Simulation summary

compound	space group	case	method	remark	⁶⁹Ga quadrupolar coupling constant CQ [MHz]	N↑ − N↓ in the atom's Voronoi cell [electrons]
monoclinic ZrO2	P21/c	Ga on Zr's site next to Ti on Zr's site, charge 0, spin 1/2, about C1 symmetry, nucleus: Ga with 4 O at 1.90 to 1.99 Å, part of the defect, 2.61 Å from the atom with the most spin	PBEsol on HSE06 geometries	a lower, rearranged state exists	25.1	-0.002